Calculated properties

crystal & symmetry & functional & remark & result & experimental value \\
\hline
Cs2F6NaPb & #225 & DFT-r2SCAN & - & calculated minimum direct band gap 0.66 eV; calculated Eg (with SOC) 0.39 eV & - \\
Te5Ti & #8 & DFT-HSE06 & - & calculated minimum direct band gap 0.73 eV; calculated Eg (with SOC) 0.16 eV; calculated spin-orbit-corrected direct band-gap energy 0.38 eV & - \\
Gd3CuSnS7 & P63 & DFT-HSE06 & - & calculated minimum direct band gap 2.56 eV; calculated Eg (with SOC) 2.56 eV & - \\
Fr5O6Os & #12 & DFT-HSE06 & - & calculated minimum direct band gap 1.32 eV & - \\
Cl6CoCsMn & #5 & r2SCAN+U+rVV10 & - & calculated minimum direct band gap 0.66 eV & - \\
AcRbTe3Zn & #11 & r2SCAN+rVV10 & - & calculated minimum direct band gap 1.60 eV; calculated Eg (with SOC) 1.39 eV & - \\
Cl6PuRbSr & #163 & DFT-HSE06 & - & calculated minimum direct band gap 3.72 eV & - \\
Tutton salt K2Ni(SeO4)2·6H2O & - & DFT-HSE06 & - & calculated minimum direct band gap 5.65 eV & - \\
Br6CeSn & #12 & DFT-HSE06 & - & calculated minimum direct band gap 1.43 eV; calculated Eg (with SOC) 1.15 eV; calculated spin-orbit-corrected direct band-gap energy 1.30 eV & - \\
LaS3Sc & #62 & DFT-r2SCAN & - & calculated minimum direct band gap 0.54 eV & - \\
AcAlO5Sr2 & #140 & DFT-HSE06 & - & calculated minimum direct band gap 5.80 eV; calculated Eg (with SOC) 5.74 eV; calculated spin-orbit-corrected direct band-gap energy 5.79 eV & - \\
Ba2MoO5 & #107 & DFT-r2SCAN & - & calculated minimum direct band gap 3.49 eV & - \\
ordered Rb0.5K1.5CuP & #6 & r2SCAN+rVV10 & - & calculated minimum direct band gap 1.30 eV & - \\
ordered Ba0.5Sr0.5S & #194 & r2SCAN+rVV10 & - & calculated minimum direct band gap 2.90 eV & - \\
C6H6As2Cl4N2 & P-1 & DFT-HSE06 & - & calculated minimum direct band gap 3.88 eV; calculated Eg (with SOC) 3.78 eV & - \\
HoPaS4 & #10 & DFT-HSE06 & 4f levels left out & calculated minimum direct band gap 2.63 eV; calculated Eg (with SOC) 2.15 eV; calculated spin-orbit-corrected direct band-gap energy 2.43 eV & - \\
HgMoO4 & C2/c & DFT-HSE06 & - & calculated minimum direct band gap 3.84 eV; calculated Eg (with SOC) 3.53 eV; calculated spin-orbit-corrected direct band-gap energy 3.80 eV & - \\
Cl6GaK2Ti & #2 & DFT-HSE06 & - & calculated minimum direct band gap 2.81 eV & - \\
Mn5Fe(PO4)6 & P1 & DFT-HSE06 & - & calculated minimum direct band gap 2.05 eV & - \\
CeCl6Fr2Li & #225 & DFT-HSE06 & - & calculated minimum direct band gap 4.84 eV & - \\
NaMnBi & P4/nmm & DFT-HSE06 & - & calculated minimum direct band gap 1.11 eV & - \\
Ca3GaN3 & #160 & DFT-HSE06 & - & calculated minimum direct band gap 2.40 eV; calculated Eg (with SOC) 2.39 eV & - \\
Br6CrNaRb2 & #225 & DFT-HSE06 & - & calculated minimum direct band gap 2.76 eV & - \\
4H-tin diselenide & #186 & DFT-HSE06 & - & calculated minimum direct band gap 1.38 eV; calculated Eg (with SOC) 1.03 eV; calculated spin-orbit-corrected direct band-gap energy 1.34 eV & SnSe2 (CdI2 type (C6), P-3m1): smallest direct gap = 1.62 eV (direct transition, optical absorption); SnSe2 (P-3m1): band gap = 1.0 eV (n-type) \\